Compound; Space group; System; Method; Remark; Result
SrTa4O11; P6322; Se substituting for O (site 2 of 3), 1 in 22; r²SCAN; -; substitutional energy 5.32 eV
Ga₃Al₂NP₄ (010) surface; Cm; d_slab = 7.5 Å; HSE06; -; "average nearest-neighbor distance 2.150 angstrom; slab thickness between the outermost nuclei 6.240 angstrom; shortest nearest-neighbor distance 1.801 angstrom"
HgZn₄SeTe₄ (112̄0) surface; R3m; d_slab = 6.4 Å; WC; -; IP 5.34 eV
ScInN₂; Pm; indium-site gallium (Ga_In) (site 1 of 3), 1 out of 6; mBJ; -; "calculated widest band gap in the vicinity of the Fermi level 2.397 eV; calculated HOMO-LUMO gap 2.397 eV"
plutonium ditelluride (100) surface; P4/nmm; d_slab = 10.9 Å; PBEsol; -; total magnetic moment per atom 1.61 μ_B/atom
silver aluminum selenide; P3m1; -; r²SCAN; -; "lattice parameter a 3.722 angstrom; cell length c 7.135 angstrom"
HoSF (100) surface; P4/nmm; d_slab = 3.7 Å; r²SCAN; -; IP 6.64 eV
MgZnO2; Pmmn; (100) surface, 7.5 Å film; PBEsol; -; IP 4.76 eV
Zr₃TaSi₂ (110) surface; Fmm2; d_slab = 4.5 Å; r²SCAN; -; specific surface energy 2.14 J/m2
Sc₅Ga₂Si; Fmmm; neutral vacant scandium site (Va_Sc) (11-fold site), 32-atom supercell, elemental reference states; r2SCAN+D3(BJ)-ATM; -; ΔE_f 2.24 eV
RbScO₂; I4̄2d; -; SevenNet-0 (machine-learned potential); -; frequency of the lowest Γ-point optical mode (negative values denote imaginary frequencies) 65.65 cm^-1
ZrSnSe₄; P2₁/m; -; LDA; doubtful: it includes the strain energy of another functional's geometry; formation energy -0.84 eV per atom